Q: What does HISS give for a-In-Ga-O (In:Ga = 1:1) containing an O_i defect (remark: a learned potential made the glass; not checked against measurements; it may sooner change its charge at some sites; a lower hop is often missed)?
A: The standard deviation over sites of the lowest single-hop barrier (charge -2, the spare oxide ion moves on) is 0.38 eV.